First-principles data

[DFT-LDA] scandium-doped HfO2, antipolar orthorhombic phase (Pbca), 12.5% of cation sites doped, 3.12% of oxygen sites vacant as compensation, epitaxially strained to the (111) plane of the polar phase at -2% biaxial strain, in its own lowest-energy orientation, single Hf28Sc4O62 SQS (remark: not checked against measurements): shortest edge of the pseudocubic cell = 4.941 Å, middle edge of the pseudocubic cell = 4.996 Å, longest edge of the pseudocubic cell = 5.107 Å